Computed values

Compound & Symmetry & Method & Incompressibility [GPa] \\
\hline
SmRhSi$_3$ & I4mm & DFT (r2SCAN) & 129 \\
Y2ScPtAu2In3 & Amm2 & DFT (r2SCAN) & 102 \\
C$_9$H$_{15}$ClN$_2$O$_3$ & P2$_1$ & r2SCAN+rVV10 & 16 \\
Ba$_5$As$_2$O$_2$ & Fmmm & r2SCAN+rVV10 & 41 \\
Ti$_5$In$_2$Ga & I4/mmm & DFT (r2SCAN) & 106 \\
Ni$_3$V$_2$S$_8$ & Pbam & DFT (r2SCAN) & 41 \\
Pd$_8$Ge & I4/mmm & DFT (r2SCAN) & 183 \\
Y$_2$Cu$_2$In & P4/mbm & DFT (r2SCAN) & 78 \\
Bi$_3$In$_5$S$_{12}$ & C2/m & DFT (r2SCAN) & 46 \\
Y3GaSi & Cmmm & DFT (r2SCAN) & 72 \\
WMoCr & P3m1 & DFT (r2SCAN) & 267 \\
Sr$_3$In$_2$Si$_4$ & C2/m & DFT (r2SCAN) & 49 \\
TaRu$_6$Al$_5$ & Cmmm & DFT (r2SCAN) & 232 \\
HfTi3N & Pmn21 & DFT (r2SCAN) & 143 \\
CoPtZnAl & F-43m & DFT (r2SCAN) & 173 \\
Ni9SiSb2 & P4/mmm & DFT (r2SCAN) & 201 \\